Calculated properties

We ran PBEsol on a (010) slab of orthorhombic Cd2ZnSeTe2 (Imm2) (10.9 Å thick) and found that its computed band gap is 1.12 eV.

We ran r2SCAN on orthorhombic ordered Ge0.5Si0.5O2 (C222_1) and found that its cell volume per atom is 14.3 Å³/atom.

We ran PET-OMAD-S (machine-learned potential) on monoclinic TiPd2PtSi3Ge (Pm) and found that its B_0 is 147 GPa.

We ran r²SCAN+rVV10 on GeSi3C3Sn (Pmm2) and found that its N(E) within ~0.4 eV of E_F is 0.083 states/eV per atom.

We ran PBE on a neutral Sc vacancy in ScTaB4 (Pmmm) (under -1.5% of biaxial strain in the (001) plane ({10-10} on the underlying hexagonal axes), 24-atom cell, from the pure elements) and found that its formation energy E_f is 4.48 eV.

When the (010) surface of orthorhombic MgSiN2 (Pna21) (16.2 Å film) is calculated with HSE06@PBE, the electron affinity χ is 2.08 eV.

We ran PBE+D3(BJ) on trigonal ordered W0.5Mo0.5S0.5Se1.5 (P3m1) and found that its unit-cell parameter a is 3.245 Å and its c is 12.60 Å.

When monoclinic TaMoSe2S2 (Cm) is calculated with PBE+D3(BJ), the cell volume per atom is 18.9 Å³/atom.

When a (001) slab of orthorhombic Lu2In3N5 (Immm) (8.3 Å thick) is calculated with PBE, the ⟨d_NN⟩ is 2.304 Å, the extent of the slab's atomic coordinates along the surface normal is 6.634 Å and the minimum interatomic distance is 2.235 Å.

We ran RPBE+SOC on Cl_B in rhombohedral ZrTaB2 (R-3m) (12.5% Cl doping) and found that its N(E) within ~0.4 eV of E_F is 0.319 states/eV per atom.

We ran PBE on orthorhombic Ti2ZrNbO8 (C222) and found that its crystal density is 4.384 g/cc, its ⟨d_NN⟩ is 1.995 Å, its unit-cell parameter a is 5.550 Å, its b-axis length is 10.03 Å, its c is 5.548 Å and its mean interatomic distance between titanium and its 6 nearest neighbouring atoms is 2.011 Å.

When Si_C^0 (site 3 of 5) in 15R-SiC (40-site supercell) is calculated with LDA, the mean radial shift ⟨Δr⟩ of the defect's first neighbours (negative if inward) is 0.230 Å and the maximum host-atom displacement is 0.308 Å.

We ran PBE on a (10-10) slab of hexagonal RbC8 (P6/mmm) (12.8 Å thick) (remark: doubtful: it includes the strain energy of another functional's geometry) and found that its γ_surf is 2.50 J/m2.

When orthorhombic ordered Sn0.25Ge0.75O2 (Immm) is calculated with SevenNet-l3i5 (machine-learned potential), the enthalpy of mixing ΔH_mix from the P42/mnm end members SnO2 and GeO2 is 39.04 meV atom⁻¹.

We ran rev-vdW-DF2 on V_Se^0 (site 2 of 4) in trigonal Sn3PtSe8 (P-3m1) (36-site supercell) and found that its mean radial shift ⟨Δr⟩ of the defect's first neighbours (negative if inward) is 0.002 Å and its maximum host-atom displacement is 0.087 Å.

We ran r2SCAN on a (100) slab of monoclinic Y2O3 (11.3 Å thick) and found that its valence band maximum below the vacuum level is 5.36 eV.

When a (010) slab of monoclinic Sc2TiSiO7 (Cm) (4.3 Å thick) is calculated with r2SCAN, the electron affinity χ is 1.82 eV.

We ran PBE on the (10-10) surface of CoFe (R-3m) (3.6 Å film) (remark: doubtful: it includes the strain energy of another functional's geometry) and found that its γ_surf is 2.72 J/m2.

We ran PBEsol on a (001) slab of monoclinic MnNbSi2 (P2_1) (4.8 Å thick) (remark: doubtful) and found that its N(E) within ~0.2 eV of E_F is 0.648 states/eV per atom.

We ran AM05 on orthorhombic CoPt2Ni (Pmmm) and found that its magnetization M is 0.84 μ_B/atom.

We ran HSE06 on trigonal Sc3Ga5BAl3N12 (P31m) and found that its computed band gap is 3.52 eV.

We ran PBEsol on a nanosheet of SnSe2 and found that its valence band maximum below the vacuum level is 5.93 eV.

We ran PET-OMat-S (machine-learned potential) on the (100) surface of YMnSi (P4/nmm) (3.9 Å film) and found that its γ_surf is 1.50 J/m2.

When rhombohedral Lu4ScGaAl2O12 (R3) is calculated with MACE-MPA-0 (machine-learned potential), the ΔE_f is -3.33 eV per atom.